Simulation summary

Task: estimate the DFT-PBEsol result for a zirconium substitutional on lanthanum (15-fold site) in orthorhombic La3AlO [Cmcm, no. 63] (1-in-18 replacement).
Answer: substitution energy 0.3 eV

Q: What does BEEF-vdW give for a gold substitutional on silver in cubic LaAg4Zn [F-43m, no. 216] (1-in-16 replacement) (remark: doubtful: it includes the strain energy of another functional's geometry)?
A: The substitution energy is -0.5 eV.

Task: estimate the DFT-PBEsol result for a tantalum substitutional on tin in a sheet of SnTeS4 (1-in-12 replacement) (remark: doubtful).
Answer: substitution energy -1.9 eV

Task: estimate the r2SCAN+D3(BJ) result for an iodine substitutional on sulfur (site 1 of 6) in trigonal WVS3Se [P3m1, no. 156] (1-in-18 replacement).
Answer: substitution energy 2.0 eV

Task: estimate the DFT-PBEsol result for a zirconium substitutional on tantalum (site 3 of 3) in tetragonal ordered TaW0.8Mo0.2 [P4/mmm, no. 123] (1-in-20 replacement).
Answer: substitution energy 0.7 eV

Q: What does HSE06+D3(BJ) give for a chlorine substitutional on selenium (site 7 of 8) in trigonal ordered Hf0.25Zr0.5Ti0.25Se2 [P3m1, no. 156] (1-in-32 replacement) (remark: doubtful: it includes the strain energy of another functional's geometry)?
A: The substitution energy is -0.2 eV.

Q: What does vdW-DF3-opt2 give for an aluminum substitutional on scandium (site 3 of 4) in orthorhombic YSc7N8 [Pmmm, no. 47] (1-in-14 replacement) (remark: doubtful: it includes the strain energy of another functional's geometry)?
A: The substitution energy is 2.6 eV.

Q: What does MACE-MPA-0 (machine-learned potential) give for a phosphorus substitutional on sulfur in trigonal Ge6SSeTe4 [P3m1, no. 156] (1-in-4 replacement) (remark: doubtful: it includes the strain energy of another functional's geometry)?
A: The substitution energy is 0.8 eV.

Task: estimate the PET-OMat-S (machine-learned potential) result for Sb substituting for Sn (site 2 of 2) in NbPd12Sn3 [P4/mmm] (1 in 6).
Answer: substitution energy 0.6 eV

Task: estimate the DFT-PBEsol result for a cadmium substitutional on zinc in tetragonal Pd9Cu2Zn [P4/mmm, no. 123] (1-in-4 replacement).
Answer: substitution energy 0.4 eV

Task: estimate the DFT-PBEsol result for a germanium substitutional on copper in 2H-YCuO2 (1-in-8 replacement).
Answer: substitution energy 0.5 eV

Task: estimate the hybrid DFT (HSE06) result for Be substituting for Si in fluorite-type CoSi2 [Fm-3m] (1 in 32) (remark: doubtful).
Answer: substitution energy 1.4 eV

Q: What does OFR2 give for a silver substitutional on platinum (10-fold site) in monoclinic YScPt2 [P21/m, no. 11] (1-in-16 replacement) (remark: doubtful: it includes the strain energy of another functional's geometry)?
A: The substitution energy is 1.9 eV.

Task: estimate the hybrid DFT (HSE06) result for an arsenic substitutional on oxygen (site 5 of 6) in triclinic ordered SrHf0.75Ti0.25O3 [P-1, no. 2] (1-in-24 replacement) (remark: doubtful: it includes the strain energy of another functional's geometry).
Answer: substitution energy 8.4 eV

Q: What does DFT-PBEsol give for Se substituting for B in W2FeB2 [P4/mbm] (1 in 12)?
A: The substitution energy is 4.6 eV.

Q: What does SevenNet-0 (machine-learned potential) give for a hafnium substitutional on niobium (site 1 of 3) in trigonal ordered Ta2.5Nb1.5CN [P3m1, no. 156] (1-in-12 replacement)?
A: The substitution energy is -0.6 eV.